Crystal & Symmetry & Case & Method & Remark & Result \\
\hline
tetragonal Ti₅CN₄ & I4/mmm & - & r2SCAN meta-GGA & - & density of states within about 0.4 eV of the Fermi level 0.384 states/eV per atom \\
tetragonal Y₄ScSe₄ & I4/m & - & DFT (PBEsol) & - & formation energy -1.59 eV/atom \\
LaAuS2 & C2/m & (010) surface, 6.9 Å film & PBEsol+D3(BJ) & doubtful: it includes the strain energy of another functional's geometry & surface energy 0.85 J/m2 \\
orthorhombic Pb₂Sn₂Se₂STe & Amm2 & - & rVV10 & - & hole mass (harmonic mean over directions) 0.169 m_e; highest zone-centre vibration of the computed cell 181.8 cm⁻¹ \\
tetragonal Hf₂Pt₃ & I4/mmm & - & r2SCAN meta-GGA & - & formation energy -1.18 eV/atom \\
rhombohedral Ga₃Al₄P₂As₅ & R3m & neutral interstitial gallium, 56-atom cell, from the pure elements & DFT-LDA & doubtful: it includes the strain energy of another functional's geometry & formation energy 2.50 eV \\
alpha-Na₂UO₄ (100) surface & - & 8.5 Å film & DFT (PBEsol) & - & surface energy 0.53 J/m2 \\
ZrAuIn & P-62m & (10-10) surface, 12.4 Å film & r2SCAN meta-GGA & - & surface energy 1.55 J/m2 \\
tetragonal IrCo₂Pt (100) surface & P4/nmm & 5.6 Å film & r2SCAN meta-GGA & - & net magnetic moment 1.30 μB/atom \\
WCr3 & - & (110) film, about 8 Å thick, with Mo for the outermost Cr & HSE06 hybrid DFT & - & work function 5.14 eV \\
monoclinic In₂TeSe & Cm & - & r2SCAN+D4 & - & hole mass (harmonic mean over directions) 0.259 m_e \\
HfNbN2 & Pbcm & neutral Hf vacancy, 32-atom cell, from the pure elements & BEEF-vdW & doubtful: it includes the strain energy of another functional's geometry & formation energy 3.32 eV \\